Computed values

crystal, space group, method, remark, density [g/cm³]
ZrOSCl6, "P21/c, no. 14", r2SCAN+rVV10, elastically unstable, 2.34